| compound | space group | system | method | remark | result |
|---|---|---|---|---|---|
| gas-phase reaction [ZnMe(OMe)]2 → 2 ZnMe(OMe) | - | - | ωB97M-V//PBE0-D3(BJ) | not checked against measurements | dissociation enthalpy at 298 K 154.6 kJ mol⁻¹; reaction Gibbs free energy at 298 K and 1 bar 108 kJ mol⁻¹; reaction Gibbs free energy at 500 K and 1 bar 73 kJ mol⁻¹; reaction Gibbs free energy at 700 K and 1 bar 39 kJ mol⁻¹ |
| nitrogen-doped 2H-MoSe₂ (P63/mmc) at a doping level of 5.0×10²⁰ atoms/cm³ (1.56% Se-site substitution) | - | bulk layered crystal, periodic array of neutral dopants, at the undoped r2SCAN+rVV10 lattice, no spin-orbit coupling | r2SCAN on r2SCAN+rVV10 geometries | not checked against measurements; its carriers are neither clearly free nor bound; the valence band edge is ill-defined | doping-induced energy shift of the lowest VBM sublevel, minority spin -0.358 eV; spectral weight of the lowest-energy component of the split valence band maximum in the minority-spin channel 31 %; doping-induced shift of the second-lowest level of the split valence band edge (minority spin) 0.231 eV; spectral weight of the 2nd-lowest sublevel of the split VB edge for minority spin 66 % |
| the reaction AlH3(N(CH3)3)* → AlH3* + N(CH3)3* on Al-terminated θ-CuAl2(001) | - | - | harmonic transition-state theory on r2SCAN+rVV10//rev-vdW-DF2 | the same calculation in rev-vdW-DF2 missed its lab check on barriers | log₁₀ of the forward rate constant kf (s⁻¹) at 200 °C 4.1; log₁₀ of the forward rate constant kf (s⁻¹) at 300 °C 5.8; log₁₀ of the forward rate constant kf (s⁻¹) at 400 °C 7.0; log10 of the reverse rate constant in s⁻¹ at 300 °C, per site at unit coverages 8.1; log10 of the reactive sticking coefficient at 300 °C 0.0 |
| SiBr₃I adsorbate on a Mo/Si-terminated (110) slab of tetragonal MoSi₂ | - | - | RPBE//rev-vdW-DF2 | the same calculation in rev-vdW-DF2 missed its lab check | adsorbate binding energy (negative = attractive) -1.14 eV; formation energy with HBr(g), SiH₄(g), HI(g) and H₂(g) as reference species -3.69 eV |
| α-Al2O3 | R-3c | Si on Al's site next to a vacancy of Al, in its lowest form at each charge | HSE06 hybrid DFT | the supercell may bias an open shell's anisotropy; not checked against measurements | lowest principal value of the defect elastic dipole, q = -1, Fermi energy at the valence-band maximum (expansion positive) -2.8 eV; P2 (principal elastic dipole components ordered P1 ≤ P2 ≤ P3, positive = expansive), q = -1, EF = E_VBM 0.0 eV; P_max(q = -1, EF = E_VBM), largest eigenvalue of the elastic dipole tensor (positive = expansion) 2.4 eV |
| HfF4(100) with one added HfF4 unit | - | reaction Hf(Me2amd)* + 3 F* → HfF3(Me2amd)(g) (Me2amd = N,N'-dimethylacetamidinate) at the added Hf atom (originally bonded to 6 F), 1.52 nm² cell | ωB97M-V//r2SCAN+rVV10 | not checked against measurements | energy to desorb the etch product 2.98 eV |
| MoO₂Cl₂ on Si(100)(2×1) with a single OH and a single H on each dimer, the OH groups aligned on one side of the row | - | coverage 0.85 per nm², intact | rev-vdW-DF2//r2SCAN+rVV10 | not checked against measurements; at best metastable, as a reacted form is lower in r2SCAN+rVV10 | electronic adsorption energy ΔE_ads, exothermic negative -0.83 eV |
| titanium monosilicide | Pnma, orthorhombic | bound B–vacancy pair, with the vacancy on the Si site,, B next to 2 Si and 7 Ti, including the vacancy's formation, B taken from B2H6 with release of H2, removed Si referred to the pure element | r2SCAN meta-GGA | not checked against measurements | solution energy without ZPE correction 0.65 eV; ZPE-corrected solution energy 0.29 eV |
| α-cristobalite SiO2(101) with 4.9 single silanols per nm² | - | band of the bend of OH bonded to two Hf (the higher in wavenumber of 2 such; one mode per cell) at the reacting site after the step Hf-O-H* + HfCl4 → Hf-O-HfCl3* + HCl (earlier: HfCl4 binds at O-H and loses Cl as HCl, then H2O replaces the grafted group's Cl with OH, releasing HCl (three times)), 1.6 nm² cell | GGA-PBEsol | not checked against measurements; the product may have lower forms | IR band intensity per simulation cell (electric field along the surface normal) 60 km/mol |
| Sc-doped polar orthorhombic HfO₂ (Pca2₁) with Sc on 12.5% of cation sites and charge-compensating vacancies on 3.12% of O sites | - | stress-free, one quasi-random Hf28Sc4O62 cell, single domain, axis 1 the long one and 3 along the polarization as counted from fluorite | HSE06 hybrid DFT | not checked against measurements | e33 piezoelectric coefficient -0.87 C/m2; e31 piezoelectric coefficient -1.19 C/m2; e32 piezoelectric coefficient -0.99 C/m2; e15 piezoelectric coefficient -0.13 C/m2; e24 piezoelectric coefficient 0.51 C/m2 |
| bare (110) face of tungsten | - | reaction HfCl4 → HfCl3* + Cl* at a full inhibitor layer of 3-hexyne (bound by hexyne → C6H9* + ½ H2; 3.4 per nm²), 1.48 nm² cell | rev-vdW-DF2//r2SCAN+rVV10 | not checked against measurements; the top may be a constrained point on the way into the layer | apparent activation energy relative to the separated reactants 1.22 eV; surface reaction barrier starting from the adsorbed state 1.62 eV; ΔETS, inhibited minus uninhibited surface, each at its best site 3.84 eV |
| amorphous In-Ga-Zn oxide (In:Ga:Zn = 5:1:6) | - | O atom (bonded to 1 In, 1 Ga and 2 Zn; 2.79 Å from the defect) at an O vacancy holding two H (charge 0; as two H on metals; the missing O was bonded to 3 In; nearest metals In at 2.0 Å, In at 2.4 Å, In at 2.5 Å, In at 2.6 Å and In at 3.1 Å) | r2SCAN meta-GGA | such values missed their lab check; a learned potential made the glass; includes a lasting rearrangement of the glass | ¹⁷O quadrupolar coupling constant C_Q -2.92 MHz; asymmetry parameter η of the electric field gradient tensor 0.11 |